AlMe3 adsorbed on bare β-Ga2O3(010), coverage 0.73 per nm², reacted: split into AlC2H6 (on Ga and O) and CH3 (on Ga), 1 Al-C bond opened by HSE06-D3//r2SCAN+rVV10 (remark: not checked against measurements; counts from the monomer, though the vapour can be largely dimers; the surface is metastable, as it has a lower form; other products may be lower) -> reactive adsorption energy relative to the gas-phase molecule (negative = exothermic) -4.85 eV